Task: estimate the DFT (LDA) result for Ir substituting for Pt in Ti2Pt2SiGe in P-4m2 (1 in 8) (remark: doubtful: it includes the strain energy of another functional's geometry).
Answer: substitution energy 0.69 eV